Computed values

RbAuSe (space group Cmcm), (100) surface, 10.1 Å film; HSE; calculated smallest direct gap: 2.502 eV
intermetallic BaPd2Al5(010) slab (space group Immm), film thickness 11.0 Å; HSEsol (remark: doubtful: it includes the strain energy of another functional's geometry); surface energy: 1.27 J/m2
intermetallic VW(100) slab (space group Cmmm), film thickness 13.8 Å; r²SCAN+D3(BJ)-ATM; net magnetic moment: 0.25 μB/atom
intermetallic La3Ga3Al (space group P-1), neutral v(Ga) center (next to 2 Ga), calculated in a cell of 28 atoms; r²SCAN+D4+SOC; density of states within about 0.4 eV of the Fermi level: 0.735 states/eV per atom
CoWP2 (space group P63/mmc), (11-20) surface, 8.2 Å film; HSEsol (remark: doubtful: it includes the strain energy of another functional's geometry); surface energy: 2.89 J/m2
intermetallic Mg7In2Ga2(100) slab (space group C2/m), film thickness 3.4 Å; rMS-RPBEl; density of states within about 0.2 eV of the Fermi level: 0.612 states/eV per atom
intermetallic Cs5CuBi2 (space group R-3m); HSE; calculated widest gap near the Fermi level: 1.006 eV; calculated gap between filled and empty levels: 1.006 eV
YScGe4 (space group P2/c); HSE; calculated band gap: 0.00 eV
InAlAsSb (space group Pmmn); GGA-PBEsol; lattice constant a: 4.997 Å; lattice constant b: 5.629 Å; lattice constant c: 6.357 Å
lanthanum nickel phosphide (La2Ni3P4) (space group P-4m2), Co(Ni) center (site 3 of 3), 1 of 12 replaced; AM05; density of states within about 0.4 eV of the Fermi level: 0.460 states/eV per atom
Y6CoBr10 (space group P-1); HISS; calculated band gap: 0.82 eV
PtTeSe4 (space group C2/m), P(Se) center (2-fold site), 1 of 24 replaced; HSE06+D3(BJ) (remark: doubtful: it includes the strain energy of another functional's geometry); substitution energy: 0.37 eV
intermetallic Hf2WGa2 (space group P4/mbm), neutral W(Hf) center, 30-atom host supercell, chemical potentials taken from the elemental phases; r²SCAN; formation energy: 1.29 eV
intermetallic TiMoCu (space group P4/nmm); LDA; calculated band gap: 0.00 eV
Co7Al12 (space group P-1), Ge substituting for Al (site 4 of 6), 1 in 24; HSE; density of states within about 0.4 eV of the Fermi level: 0.232 states/eV per atom
intermetallic Nb2Mo4IrRh (space group Pm); HISS; calculated band gap: 0.00 eV
intermetallic RuRhPtAl3(010) slab (space group Amm2), film thickness 4.2 Å; r²SCAN; mean distance to the nearest neighbour: 2.563 Å; distance between the film's outermost nuclei: 2.259 Å; shortest distance between two atoms: 2.523 Å
NiAl3 (nickel trialuminide) (space group Pmmm), neutral Ni(Al) center (next to 10 Al and 2 Ni), calculated in a cell of 32 atoms; WC; density of states within about 0.4 eV of the Fermi level: 0.393 states/eV per atom
lanthanum silver oxide (LaAg2O4) (space group I4_1/a), neutral O(i) center, 28-atom host supercell, chemical potentials taken from the elemental phases; r²SCAN+D3(BJ); formation energy: 3.65 eV
KVS2O8 (space group R-3), neutral O interstitial, 36-atom cell; GGA-PBEsol; largest shift of a host atom: 2.126 Å
lanthanum silver gold silicide (La4AgAu3Si4) (space group Imm2); GGA-PBEsol; volume: 22.6 Å³/atom
intermetallic Ca2CdBi2(100) slab (space group Cmc2_1), film thickness 4.7 Å; GGA-PBEsol; ionization energy: 4.43 eV
thortveitite (scandium disilicate), Bi(Si) center, 1 of 8 replaced; DD-PBE0 (remark: doubtful); calculated widest gap near the Fermi level: 3.006 eV
yttrium gallium iodide (YGaI4) (space group C2/m), two-dimensional (2D) nanosheet, layer count 2; LDA; ionization energy: 5.50 eV